NH2-functionalized (101) face of α-cristobalite SiO2 (4.9 groups/nm²), band of the antisymmetric N-H stretch of weakly hydrogen-bonded NH2 bonded to Si (8 modes per cell), 1.6 nm² cell by GGA-PBEsol (remark: one of several forms of this termination) → mean bond distance of the stretching bonds 1.022 Å
otherwise H-terminated Si(001)-2×1, band of the Ge-N stretch of NH2 bonded to Ge (mixed with the wag of NH2 bonded to Ge; the lower in wavenumber of 2 such; one mode per cell) at the reacting site after the step NH3(g) → NH2* + H* (at the two atoms of one dimer (bare Ge and bare Ge)), 2.4 nm² cell by r²SCAN+rVV10 (remark: the product may have lower forms) → mean bond distance of the stretching bonds 1.862 Å, Cartesian spring constant between the bonded atoms along the internuclear axis 16.0 eV/Å², relative contribution of the named vibration to the band 52 %